Within GGA-PBE, hexagonal CaZr<sub>2</sub>Zn<sub>6</sub> [P6/mmm] is found to have a V/N of 18.9 Å³ per atom.
Within r²SCAN+rVV10, monoclinic ReCl<sub>4</sub> (rhenium(IV) chloride) [C2] is found to have a ρ<sub>calc</sub> of 4.28 g/cm³, an energy above the convex hull of competing phases of 16 meV/atom and a cohesive energy per atom of 3.53 eV/atom.
Li2BeO2 [Fdd2] was studied in r2SCAN meta-GGA, where its magnetization M equals 0.00 Bohr magnetons per atom.
hexagonal Tl<sub>3</sub>Ta<sub>3</sub>O<sub>6</sub>(BO<sub>3</sub>)<sub>2</sub> [P-62m] was studied in r2SCAN meta-GGA, where its r2SCAN electronic dielectric constant equals 4.93.
calcite calcium carbonate was studied in HSE06 hybrid DFT, where its calculated band gap equals 7.12 eV.
monoclinic KSr<sub>2</sub>CoO<sub>4</sub> [C2/c] was studied in r²SCAN+U, where its formation enthalpy equals -2.16 eV/atom.
Within r2SCAN meta-GGA, Pb2MnF6 [C2/m] is found to have a largest local moment of 4.12 μB, a μ_0M_s of 0.00 T and an energy gain of the FM state over the most stable alternative spin configuration of -38 meV per magnetic atom.
Within r²SCAN+U, tetragonal Cr<sub>2</sub>VO<sub>4</sub> [I4<sub>1</sub>md] is found to have a ρ<sub>calc</sub> of 4.82 g/cm³ and an energy above the convex hull of competing phases of 91 meV/atom.
Re3Se3SBr [P-1] was studied in r²SCAN+rVV10, where its ρ<sub>calc</sub> equals 8.46 g/cm³, its energy above the convex hull of competing phases equals -3 meV/atom and its cohesive energy per atom equals 5.12 eV/atom.
hexagonal GdMgAg [P-62m] was studied in GGA-PBE, where its shear modulus G equals 17 GPa and its Young modulus equals 46 GPa.
Within r2SCAN meta-GGA, Rb2SrCr2O8 [R-3m] is found to have a formation enthalpy of -2.34 eV/atom.
Within r²SCAN+U+rVV10, trigonal MnSiTeO<sub>6</sub> [P-31c] is found to have a largest local moment of 4.34 μB, a μ_0M_s of 0.00 T and an energy gain of the FM state over the most stable alternative spin configuration of -3 meV per magnetic atom.
(ClO2)RuF6 [#13] was studied in r²SCAN+rVV10, where its calculated band gap equals 1.32 eV.
rhombohedral Lu<sub>2</sub>ScTe<sub>3</sub> [R-3] was studied in r2SCAN meta-GGA, where its K<sub>0</sub> equals 66 GPa.
monoclinic LaFeSiO<sub>5</sub> [C2/c] was studied in r²SCAN+U, where its ρ<sub>calc</sub> equals 5.15 g/cm³ and its energy above the convex hull of competing phases equals 24 meV/atom.
orthorhombic lanthanum chromium oxide (share: 15) was studied in HSE06 with 15% exact exchange, where its E<sub>g</sub> (HSE06, α = 15%) equals 3.21 eV. Measurements on it find a band gap of 3.21 eV (powder).
Within r2SCAN meta-GGA, tetragonal Be<sub>5</sub>Cl<sub>4</sub>F<sub>6</sub> [P-4] is found to have a magnetization M of 0.00 Bohr magnetons per atom.
Within r2SCAN meta-GGA, cubic Gd<sub>4</sub>IrAu<sub>3</sub> [Im-3m] is found to have a K<sub>0</sub> of 100 GPa.
Within GGA-PBE, Co3MnO6 [R3] is found to have a largest local moment of 2.73 μB, a μ_0M_s of 0.13 T, a spin polarization ratio at the Fermi energy (absolute value) of 93 % and an energy gain of the FM state over the most stable alternative spin configuration of -5 meV per magnetic atom.
Within r²SCAN+U+V (U and V by linear response), orthorhombic KVO<sub>2</sub> [Pna2<sub>1</sub>] (element: V) is found to have a maximum local magnetic moment (r2SCAN+U+V) of 1.50 μB.
Within GGA-PBE, orthorhombic Ba<sub>2</sub>MnAs<sub>2</sub> [Ibam] is found to have a formation enthalpy of -0.89 eV/atom.
Within r²SCAN+rVV10, hexagonal RbBaAlF<sub>6</sub> [P6<sub>3</sub>mc] is found to have a magnetization M of 0.00 Bohr magnetons per atom.
Within r²SCAN+rVV10, CsCoFeO4 [I-4] is found to have a largest local moment of 3.19 μB, a μ_0M_s of 0.00 T and an energy gain of the FM state over the most stable alternative spin configuration of -691 meV per magnetic atom.
Within r2SCAN meta-GGA, monoclinic CsPb<sub>3</sub>O<sub>6</sub> [C2/m] is found to have a magnetization M of 0.00 Bohr magnetons per atom.
Within r2SCAN meta-GGA, monoclinic Li<sub>3</sub>SbO<sub>4</sub> (lithium orthoantimonate) [P2/c] is found to have a shear modulus G of 64 GPa and a Young modulus of 158 GPa.
Within r2SCAN meta-GGA, monoclinic La<sub>2</sub>CrOsO<sub>6</sub> [P2<sub>1</sub>/c] is found to have a formation enthalpy of -2.67 eV/atom.
rhombohedral Zr<sub>2</sub>CAs [R-3m] was studied in r2SCAN meta-GGA, where its formation enthalpy equals -1.10 eV/atom.
Within r2SCAN meta-GGA, trigonal MnFeGaGe<sub>2</sub> [P3m1] is found to have a ρ<sub>calc</sub> of 7.05 g/cm³, an energy above the convex hull of competing phases of 125 meV/atom, a cohesive energy per atom of 3.69 eV/atom and a D(E<sub>F</sub>) of 0.31 per eV per atom.
ReMn [Pm-3m] was studied in r2SCAN meta-GGA, where its formation enthalpy equals 0.08 eV/atom.
orthorhombic LaMoN<sub>3</sub> [Cmc2<sub>1</sub>] was studied in r²SCAN+D4, where its V/N equals 13.5 Å³ per atom.
Within r²SCAN+U, NaFeCl4 [P212121] is found to have a ρ<sub>calc</sub> of 2.32 g/cm³ and an energy above the convex hull of competing phases of -1 meV/atom.
Within r2SCAN meta-GGA, monoclinic Cu<sub>2</sub>NiO<sub>3</sub> [C2/c] is found to have a largest local moment of 1.53 μB and a μ_0M_s of 0.00 T.